Computed values

| Formula | Space group | Case | Theory | Vacuum work function [eV] | experimental value |
|---|---|---|---|---|---|
| famatinite Cu3SbS4 | - | (110) slab, CuSbS2-terminated, with S beneath | DFT-r2SCAN | 5.35 | - |
| hexaboron monoxide (B6O) | R-3m, No. 166 | (10-11) slab, O-terminated, with 2 B beneath | DFT-r2SCAN | 5.40 | - |
| EuB6 | Pm-3m | (110) surface, ending in EuB2 over 2 B | DFT-r2SCAN | 3.01 | EuB6 (Pm-3m): work function = 4.9 eV (thermionic emission) |
| TaW7 | Im-3m, No. 229 | (211) slab, terminated by 4 W, with TaW3 beneath | DFT-r2SCAN | 4.31 | - |
| Y5Sn3 | P63/mcm, No. 193 | (10-11) slab, Y-terminated, with Sn beneath | DFT-r2SCAN | 3.31 | - |
| C15 ScNi2 | - | (111) slab, terminated by 3 Ni, with Sc beneath | DFT-r2SCAN | 4.71 | - |
| FeRh4Ge2 | R-3m, No. 166 | (01-12) slab, terminated by 2 Rh, with 2 Ge beneath | DFT-r2SCAN | 4.60 | - |
| η-Zr4Pd2O | - | (111) slab, Pd-terminated, with 3 Zr beneath | DFT-r2SCAN | 3.70 | - |